tetragonal ordered Zr0.25Ti0.75N in I4/mmm was studied in GGA-PBEsol, where its formation enthalpy equals -1.9 eV/atom.